First-principles data

Zn4RuO6 (R-3c)
functional: PBEsol
remark: doubtful
density of states N(E) averaged over approximately E_F ± 0.4 eV: 0.308 states/eV per atom

ScAl2 (P63/mmc), yttrium replacing scandium, 1-in-12 replacement
functional: HSE06
density of states N(E) averaged over approximately E_F ± 0.4 eV: 0.462 states/eV per atom

VSn2TaSe8 (P2/m)
functional: vdW-DF-cx
density of states N(E) averaged over approximately E_F ± 0.4 eV: 0.514 states/eV per atom
degree of spin polarisation around E_F: 38.74 %
largest single-site spin moment (m_max): 1.252 Bohr magnetons

Ni8Ge (I4/mmm)
functional: r2SCAN
density of states N(E) averaged over approximately E_F ± 0.4 eV: 1.036 states/eV per atom
largest single-site spin moment (m_max): 0.587 Bohr magnetons

HfNi2Si2 (I4/mmm)
functional: r²SCAN+rVV10
density of states N(E) averaged over approximately E_F ± 0.4 eV: 0.525 states/eV per atom

khatyrkite (Al2Cu), zirconium replacing aluminum, 3.12% Zr substitution
functional: PBEsol
density of states N(E) averaged over approximately E_F ± 0.4 eV: 0.295 states/eV per atom

ScMn2Al5 (I4/mmm), neutral aluminum on the scandium site, 32-atom supercell
functional: LDA (VWN)
density of states N(E) averaged over approximately E_F ± 0.4 eV: 0.578 states/eV per atom
degree of spin polarisation around E_F: -18.68 %
total spin magnetic moment of the cell: 18.55 Bohr magnetons
largest single-site spin moment (m_max): 2.382 Bohr magnetons

Ba6PtAs2 (P-1)
functional: PBEsol
density of states N(E) averaged over approximately E_F ± 0.4 eV: 0.765 states/eV per atom

ScHfZr6 (P-6m2), molybdenum replacing zirconium (site 1 of 2), 1-in-18 replacement
functional: r2SCAN
density of states N(E) averaged over approximately E_F ± 0.4 eV: 0.928 states/eV per atom

AgCuGa (P-6m2), neutral silver on the copper site, 36-atom supercell
functional: r2SCAN
remark: doubtful
density of states N(E) averaged over approximately E_F ± 0.4 eV: 0.277 states/eV per atom

HfCoGe (P-62c), neutral germanium on the cobalt site (next to 3 Ge and 6 Hf), 36-atom supercell
functional: r2SCAN
density of states N(E) averaged over approximately E_F ± 0.4 eV: 0.335 states/eV per atom

Fe2Co3 (I4/mmm)
functional: HSE06
density of states N(E) averaged over approximately E_F ± 0.4 eV: 0.218 states/eV per atom
degree of spin polarisation around E_F: -4.55 %
largest single-site spin moment (m_max): 3.216 Bohr magnetons

Y3Pd8Cu (Cm), neutral interstitial carbon atom, 36-atom supercell
functional: HSE06
density of states N(E) averaged over approximately E_F ± 0.4 eV: 0.313 states/eV per atom

Ir2AuZn4 (Cmmm)
functional: HSE06
density of states N(E) averaged over approximately E_F ± 0.4 eV: 0.224 states/eV per atom

Zr4O (Pm-3m)
functional: PBEsol
density of states N(E) averaged over approximately E_F ± 0.4 eV: 0.829 states/eV per atom

Sc3PtZn3Si2 (P31m), neutral interstitial xenon atom, 27-atom supercell
functional: HSE06
density of states N(E) averaged over approximately E_F ± 0.4 eV: 0.261 states/eV per atom

Sc4MnAl3 (P4/mmm)
functional: PBEsol
density of states N(E) averaged over approximately E_F ± 0.4 eV: 0.696 states/eV per atom
degree of spin polarisation around E_F: -34.27 %
largest single-site spin moment (m_max): 1.166 Bohr magnetons

HfRuNiZn (Pmmm), lithium replacing nickel, 1-in-8 replacement
functional: r2SCAN
density of states N(E) averaged over approximately E_F ± 0.4 eV: 0.316 states/eV per atom

Hf2TaGe2 (P4/mbm)
functional: PBEsol
density of states N(E) averaged over approximately E_F ± 0.4 eV: 0.440 states/eV per atom

Fe2Pt9Zn (P4/mmm), neutral Pt vacancy (site 1 of 4), 48-atom cell
functional: PBEsol
density of states N(E) averaged over approximately E_F ± 0.4 eV: 0.892 states/eV per atom
degree of spin polarisation around E_F: -20.73 %
total spin magnetic moment of the cell: 33.34 Bohr magnetons
largest single-site spin moment (m_max): 3.253 Bohr magnetons

Nb5Te4 (I4/m), manganese replacing niobium (7-fold site), 1-in-15 replacement
functional: SCAN+rVV10
density of states N(E) averaged over approximately E_F ± 0.4 eV: 0.477 states/eV per atom
degree of spin polarisation around E_F: -6.77 %
total spin magnetic moment of the cell: 3.382 Bohr magnetons
largest single-site spin moment (m_max): 4.003 Bohr magnetons

zirconium dodecaboride (Fm-3m)
functional: r²SCAN+SOC
density of states N(E) averaged over approximately E_F ± 0.4 eV: 0.096 states/eV per atom

α-WB (I41/amd)
functional: r2SCAN
density of states N(E) averaged over approximately E_F ± 0.4 eV: 0.295 states/eV per atom

HfTi2Al4 (I4/mmm), lead replacing aluminum, 1-in-16 replacement
functional: PBEsol
density of states N(E) averaged over approximately E_F ± 0.4 eV: 0.702 states/eV per atom

Ru3Rh4Co7 (P3m1), Cu substituting for Rh (site 4 of 4), 25% Cu
functional: r²SCAN+rVV10
density of states N(E) averaged over approximately E_F ± 0.4 eV: 0.967 states/eV per atom
degree of spin polarisation around E_F: -21.37 %
total spin magnetic moment of the cell: 13.69 Bohr magnetons
largest single-site spin moment (m_max): 2.036 Bohr magnetons

MnFe2CoNi8 (P4/mmm), neutral iron vacancy, 48-atom supercell
functional: r2SCAN
density of states N(E) averaged over approximately E_F ± 0.4 eV: 0.620 states/eV per atom
degree of spin polarisation around E_F: -49.73 %
total spin magnetic moment of the cell: 63.71 Bohr magnetons
largest single-site spin moment (m_max): 3.552 Bohr magnetons

Fe7Ir (I4/mmm), neutral iron vacancy (site 2 of 3), 32-atom supercell
functional: r2SCAN
density of states N(E) averaged over approximately E_F ± 0.4 eV: 0.653 states/eV per atom
degree of spin polarisation around E_F: -51.79 %
total spin magnetic moment of the cell: 78.18 Bohr magnetons
largest single-site spin moment (m_max): 3.032 Bohr magnetons

RuCo2PtAl4 (R-3m), neutral Ru-on-Pt antisite, 32-atom cell
functional: optB88-vdW
density of states N(E) averaged over approximately E_F ± 0.4 eV: 0.323 states/eV per atom

HfIrGa5 (P4/mmm), Ge substituting for Ga (12-fold site), 10% Ge
functional: rVV10
density of states N(E) averaged over approximately E_F ± 0.4 eV: 0.376 states/eV per atom

TaMo3Se8 (Pmm2)
functional: HSE06+D3(BJ)
density of states N(E) averaged over approximately E_F ± 0.4 eV: 0.220 states/eV per atom

FeSi2 (P4/mmm), Na substituting for Fe, 5.56% Na
functional: MS-B86bl
density of states N(E) averaged over approximately E_F ± 0.4 eV: 0.380 states/eV per atom

RuRhPt2Al4 (P4mm), neutral aluminum vacancy (next to 8 Pt), 32-atom supercell
functional: AM05
density of states N(E) averaged over approximately E_F ± 0.4 eV: 0.302 states/eV per atom